[r²SCAN] Cs2HfWB2O9 [C2221]: formation enthalpy = -2.7 eV/atom
[r²SCAN] Gd3PSe3 [Pm-3m]: formation enthalpy = -2.0 eV/atom
[r²SCAN] Sc2Se3 (scandium sesquiselenide) [Fddd]: formation enthalpy = -2.0 eV/atom
[r²SCAN] quaternary Heusler MnFeCoSi: formation enthalpy = -0.3 eV/atom
[r2SCAN+rVV10] MgCdP8 [C2221]: formation enthalpy = -0.3 eV/atom
[HSE] CuBe2BS4 [I-42m]: formation enthalpy = -0.8 eV/atom
[r²SCAN] xenotime YPO4 [I41/amd]: formation enthalpy = -3.3 eV/atom
[r2SCAN+U] NiO(OH) (nickel(III) oxide hydroxide) [Pnma]: formation enthalpy = -1.0 eV/atom [lab value: NiO(OH) (phase not stated): formation enthalpy = -391.2 kJ/mol (298 K)]
[r2SCAN+rVV10] Ti3Ge [Pm-3m]: formation enthalpy = -0.4 eV/atom
[r²SCAN] CoBO3 [P-31c]: formation enthalpy = -1.8 eV/atom
[B3LYP] Ti3SnO8 [Pm]: formation enthalpy = -2.8 eV/atom
[r2SCAN+D4] LiPt4Te4 [R-3m]: formation enthalpy = -0.5 eV/atom
[r²SCAN] ReSi2 [I4/mmm]: formation enthalpy = -0.2 eV/atom [lab value: formation enthalpy = -90.4 kJ/mol (tetragonal, 298 K, uncertainty 31.4 kJ/mol)]
[r²SCAN] Ir2Pt3P10 [Pc]: formation enthalpy = -0.8 eV/atom
[r2SCAN+rVV10] GaAlSe3 [R3m]: formation enthalpy = -0.8 eV/atom
[r²SCAN] Hf4Ni4Ga2SbAs [I-42m]: formation enthalpy = -0.7 eV/atom
[r2SCANh] KHI2 [Immm]: formation enthalpy = -0.8 eV/atom
[r²SCAN] BaMgCdBiSb [P3m1]: formation enthalpy = -0.8 eV/atom
[r2SCAN+rVV10] Ta4As3 [C2/m]: formation enthalpy = -0.5 eV/atom
[r2SCAN+rVV10] Li4Te [R-3m]: formation enthalpy = -0.6 eV/atom
[r²SCAN] TlAg2Ga3Al4Se12 [P21]: formation enthalpy = -0.8 eV/atom
[r²SCAN] Sc4N3 [Pm-3m]: formation enthalpy = -1.8 eV/atom
[r2SCAN0] CsScHf3O8 [Cm]: formation enthalpy = -3.6 eV/atom
[HSE06+D3] AuSiAs [R-3]: formation enthalpy = 0.1 eV/atom
[HSE] ScCrTe3 [P6322]: formation enthalpy = -0.9 eV/atom
[rev-vdW-DF2] Hf3Te2 [I4/mmm]: formation enthalpy = -0.6 eV/atom
[r2SCAN+U] Mg2P2O7 [Fdd2], no spin: formation enthalpy = -2.8 eV/atom
[r²SCAN] ScNiP [Pnma]: formation enthalpy = -1.3 eV/atom
[HSE] Bi2MoO6 [Aea2]: formation enthalpy = -1.5 eV/atom
[r²SCAN] DyCu2BS4 [P3121]: formation enthalpy = -1.0 eV/atom
[rev-vdW-DF2] Hf2Se [P-3m1]: formation enthalpy = -0.8 eV/atom
[r²SCAN] Li2ScAg11B4 [P-3m1]: formation enthalpy = -0.2 eV/atom